DFT results

When SbSO4F3 (P212121) is calculated with DFT-HSE06, the calculated band gap is 5.03 eV.
When CrTaSi (Pnma) is calculated with DFT-r2SCAN, the calculated band gap is 0.00 eV.
When Ni2MgBiO6 (R3) is calculated with r2SCAN+U, the net magnetic moment is 0.30 μB/atom.
We ran DFT-r2SCAN on triiron aluminide (Fe3Al) (P63/mmc) and found that its states at the Fermi level is 0.46 per eV per atom.
When KCs2BP2 (C2/m) is calculated with r2SCAN+rVV10, the electron mass (at 7° from the normal to the bc plane) is 0.67 m_e, the electron mass (along b) is 0.77 m_e and the electron mass (at 7° from c) is 3.4 m_e.
We ran DFT-r2SCAN on Pd2NiMg2Sc5 (P4/mbm) and found that its volume is 20.4 Å³/atom.
When NiSnP2O8 (P21/m) is calculated with r2SCAN+U, the sizes of spin moments (with spin-orbit coupling, Ni) is 1.72 μB.
We ran r2SCAN shifted to the HSE06 gap on LiLaBe2H8 (P-3) and found that its refractive index at 589 nm (across c) is 2.02 and its refractive index at 589 nm (along c) is 2.01.
We ran r2SCAN+rVV10 on zirconium tritelluride (ZrTe3) (Cmcm) and found that its permittivity at 633 nm (ε1) is 4.7 and its permittivity at 633 nm (ε2) is 8.2.
We ran DFT-r2SCAN on RhLi3H4 (Cmcm) and found that its hole mass (along a) is 0.15 m_e, its hole mass (along c) is 10 m_e and its hole mass (along b) is 22 m_e.
When C13H9N5O5Zn (C2/c) is calculated with r2SCAN+rVV10, the bulk over shear modulus is 2.52, the longitudinal sound speed is 4.95 km/s, the transverse sound speed is 2.52 km/s, the mean sound speed is 2.82 km/s, the Debye temperature is 397 K and the minimum lattice thermal conductivity is 1.2 W/(m K).
When Nd2K3SbTe6 (C2/m) is calculated with r2SCAN+rVV10 shifted to the HSE06 gap (remark: 4f levels left out), the calculated onset above band gap is 0.12 eV, the onset of direct absorption at 10 per μm is 2.51 eV, the direct absorption at 589 nm is 0.00 per μm and the efficiency of an ideal solar cell 0.5 μm thick by direct absorption is 12.4 %.
We ran DFT-r2SCAN on Al5CuCoLa (Imm2) and found that its absorption of a small sphere in water (400 to 700 nm) is 13 μm²/μm³ and its absorption of a small sphere in water (700 to 1350 nm) is 5.6 μm²/μm³.
We ran DFT-r2SCAN on BaCaTa2O7 (Immm) and found that its electron density of states mass is 1.4 m_e, its effective density of conduction states at 300 K is 4.1e+19 per cm³, its distance to the next conduction band is 0.08 eV, its hole mass is 2.2 m_e, its hole density of states mass is 5.5 m_e and its effective density of valence states at 300 K is 3.3e+20 per cm³.
When CaLa2Ta2N6 (I4/mmm) is calculated with DFT-r2SCAN, the mean electron effective mass is 0.22 m_e.
When HfSc2Sr3As6 (C2/m) is calculated with r2SCAN+rVV10, the field gradient Vzz (Sc) is -0.12 ×10²¹ V/m², the field gradient's asymmetry (Sc) is 0.03, the quadrupole coupling size (Sc) is 0.650 MHz and the highest NQR line (Sc) is 0.139 MHz.
We ran DFT-r2SCAN on MgIrPdAl (F-43m) and found that its interband ε2 (0.5 eV) is 51, its interband ε2 (0.75 eV) is 36, its interband ε2 (1 eV) is 31, its interband ε2 (1.25 eV) is 21, its interband ε2 (1.5 eV) is 18 and its interband ε2 (2 eV) is 12.
When IrFe4Zr (F-43m) is calculated with DFT-r2SCAN, the elastic constant (C11) is 283 GPa, the elastic constant (C12) is 133 GPa and the elastic constant (C44) is 95.8 GPa.
When ScNi5Al7 (Imm2) is calculated with DFT-r2SCAN, the interband ε2 (3 eV) is 14 and the interband ε2 (5 eV) is 10.
When In4Au2La (Pnma) is calculated with DFT-r2SCAN, the electrons per atom (filled shells, In 5s) is 1.2, the band centre from the Fermi level (filled shells, In 5s) is -5.70 eV, the electrons per atom (filled shells, In 5p) is 2.1 and the band centre from the Fermi level (filled shells, In 5p) is -3.29 eV.
We ran r2SCAN+rVV10 on recoil-free γ-ray resonance absorption by tin-119 in Sn5InSe6 (C2/m) and found that its mean isomer shift against CaSnO3 or SnO2 is 3.63 mm/s.
When barium hexathiodiphosphate(IV) (Ba2P2S6) (P21/c) is calculated with r2SCAN+rVV10 shifted to the HSE06 gap, the onset of direct absorption at 1 per μm is 4.42 eV, the calculated onset above band gap is 0.12 eV, the onset of direct absorption at 10 per μm is 4.53 eV, the direct absorption at 589 nm is 0.00 per μm and the efficiency of an ideal solar cell 0.5 μm thick by direct absorption is 0.0 %.
We ran r2SCAN+rVV10 on AlInS2 (C2/c) and found that its electron density of states mass is 0.27 m_e, its effective density of conduction states at 300 K is 3.6e+18 per cm³, its distance to the next conduction band is 2.65 eV, its hole mass is 0.42 m_e, its hole density of states mass is 1.4 m_e and its effective density of valence states at 300 K is 4.4e+19 per cm³.
We ran DFT-HSE06 on NpBa2Cs2O6 (C2/m) and found that its calculated least direct gap is 4.19 eV.
We ran r2SCAN+rVV10 on Zn(O2)Cl2 (P-1) and found that its electron mass (along b) is 4.9 m_e.
We ran DFT-r2SCAN on SnRh5Mg6 (Immm) and found that its mean Bader charge (Mg) is 1.58 e, its mean Bader charge (Rh) is -1.76 e and its mean Bader charge (Sn) is -0.69 e.
We ran DFT-r2SCAN on CaLa3Rh2Si6 (P6/mmm) and found that its states at the Fermi level is 0.33 per eV per atom.
When recoil-free γ-ray resonance absorption by ruthenium-99 in RuNb8 (I4/mmm) is calculated with DFT-r2SCAN, the isomer shift against Ru metal (Ru) is 0.03 mm/s, the quadrupole coupling (Ru) is 0.54 mm/s, the field gradient Vzz (Ru) is 6.96 ×10²¹ V/m² and the field gradient's asymmetry (Ru) is 0.00.
We ran DFT-r2SCAN on Al2Au4MnMg (R-3m) and found that its bulk modulus is 124 GPa.
We ran r2SCAN+rVV10 on C18H14ClN3 (P-1) and found that its electron density of states mass is 12 m_e, its effective density of conduction states at 300 K is 1.1e+21 per cm³, its distance to the next conduction band is 0.01 eV, its hole mass is 3.8 m_e, its hole density of states mass is 4.0 m_e and its effective density of valence states at 300 K is 2e+20 per cm³.
When CaY2Zn9 (R-3m) is calculated with DFT-r2SCAN, the nearest neighbours (Zn–Zn) is 2.60 Å, the nearest neighbours (Y–Zn) is 3.11 Å and the nearest neighbours (Ca–Zn) is 3.13 Å.
When W8V (I4/mmm) is calculated with DFT-r2SCAN, the states at the Fermi level is 0.35 per eV per atom.